Calculated properties

[HISS] LaNaS2O8 in P-1: computed widest DOS gap near the Fermi level EF = 8.747 eV, computed energy of the lowest unoccupied state relative to the highest occupied state = 8.747 eV
[HSE] barium rhodium palladium antimonide BaRhPdSb2 in P4/nmm, (100) surface plane, 9.4 Å film: vacuum work function = 3.89 eV
[HSE] La-Ag-Zn compound La5Ag4Zn in P4/mmm: computed VBM–CBM gap = 0.00 eV
[r²SCAN+rVV10] Au-Cu-Ni-Sn compound AuCu2NiSn2 in C2/m: heat of formation = -0.08 eV/atom
[PET-OMat-S (machine-learned potential)] magnesium titanium oxide MgTi4O8 in F-43m, (001) surface plane, 12.6 Å film: surface formation energy = 0.65 J/m^2
[PET-MAD-S 1.6+D3(BJ) (machine-learned potential)] wurtzite zinc telluride in P6_3mc, Mg substituting for Zn (Mg_Zn), 1 in 18: substitutional energy = -0.89 eV
[HSE] PtSeTe(010) slab in C2/m, 6.0 Å film (remark: doubtful: it includes the strain energy of another functional's geometry): surface formation energy = 0.84 J/m^2
[MGGAC] Y5RuAg4, (101) film, about 10 Å thick (on the ordered crystal's own axes): average DOS within approximately ±0.2 eV of the Fermi level = 0.740 states/eV per atom